Calculated properties

GGA-PBEsol run on Nb2CrRu (No. 123), (110) face, 4.4 Å thick film finished: work function = 4.4 eV